DFT results

r2SCAN meta-GGA run on Ni6GaAs in Fm-3m (remark: the magnetic order is undecided) finished: net magnetization = 0.08 Bohr magnetons per atom
HSE06 hybrid DFT run on Mg2ZnBN3 in P63/mmc finished: net magnetization = 0.00 Bohr magnetons per atom
r2SCAN+rVV10 run on Sr2YTaO6 in P21/c finished: net magnetization = 0.00 Bohr magnetons per atom
HSEsol run on AgBi3O6 in P2/m finished: net magnetization = 0.00 Bohr magnetons per atom
r2SCAN meta-GGA run on ZrTa2C in I4/mmm finished: net magnetization = 0.00 Bohr magnetons per atom
r2SCAN meta-GGA run on YbZnIn in P6_3/mmc finished: net magnetization = 0.00 Bohr magnetons per atom
HSE06 hybrid DFT run on SnW2O8 in P2/c finished: net magnetization = 0.00 Bohr magnetons per atom
r2SCAN meta-GGA run on HfTaNi6 in P-6m2 finished: net magnetization = 0.00 Bohr magnetons per atom
r2SCANh run on LiNb2O5 in P-1 (remark: the magnetic order is undecided) finished: net magnetization = 0.12 Bohr magnetons per atom
r2SCAN+U run on TaV3O6 in R3 finished: net magnetization = 0.20 Bohr magnetons per atom
r2SCANh run on α-lanthanum metaborate finished: net magnetization = 0.00 Bohr magnetons per atom
r2SCAN meta-GGA run on Sc2CoZn in Fm-3m finished: net magnetization = 0.14 Bohr magnetons per atom
r2SCAN meta-GGA run on In5P3S3 in Pmm2 finished: net magnetization = 0.00 Bohr magnetons per atom
r2SCAN+rVV10 run on PrGeO in R-3m (remark: 4f moments left out) finished: net magnetization = 0.00 Bohr magnetons per atom
r2SCAN+U run on fayalite (ferrous orthosilicate) finished: net magnetization = 0.00 Bohr magnetons per atom
r2SCANh run on Bi6MoO12 in P21 finished: net magnetization = 0.00 Bohr magnetons per atom